DFT results

ordered Ge$_{0.125}$Si$_{0.875}$C (No. 186); evGW0; calculated band-gap energy 3.5 eV
AlAuBe$_{2}$Hg$_{2}$Te$_{6}$ (No. 5); HSE06 with spin-orbit coupling; E$_{g}$,dir − E$_{g}$ (HSE06+SOC) 0.00 eV; decrease in the HSE06 bandgap on including SOC 0.23 eV